crystal; space group; theory; energetic preference for ferromagnetism over the lowest-lying alternative ordering [meV per magnetic atom]
Mn2ZnAl; Fm-3m, No. 225; r2SCAN; 12